Simulation summary

We ran r2SCAN+rVV10 on polar orthorhombic HfO<sub>2</sub> (space group 29) with a cation-site Ce fraction of 18.8% (relaxed lattice parameters and positions (zero stress), one Hf<sub>26</sub>Ce<sub>6</sub>O<sub>64</sub> SQS, no configurational averaging) and found that its tr(ε^S)/3 (static, relative) is 25.2, its ε<sub>11</sub>^S (static, a = long axis) is 21.8, its constant-strain static dielectric constant, b-axis component is 26.0 and its static relative permittivity ε<sub>r</sub> along the polar c-axis at constant strain is 28.0.